{"compound": "amorphous indium-gallium oxide (1:1 In:Ga)", "system": "O atom (bonded to 2 In and 1 Ga; 2.55 Å from the defect) at an O vacancy (charge +2; the missing O was bonded to 1 In and 2 Ga; nearest metals In at 2.2 Å, Ga at 2.4 Å, Ga at 2.8 Å, In at 2.9 Å and In at 3.4 Å)", "method": "DFT-r2SCAN", "remark": "not checked against measurements; a learned potential made the glass; includes a lasting rearrangement of the glass; without the cell's charged background, about 0.2 eV higher per unit of positive charge; with the core hole its sign may differ", "initial-state O 1s core-level shift (CLS) from the mean O binding energy in the defect-free film [eV]": 0.01, "initial-state O 1s core-level binding energy shift relative to the same atom in the defect-free structure [eV]": 0.28}